DFT results

ZrHfPb2O6 in No. 87 by HSE06@PBE → calculated energy gap 3.20 eV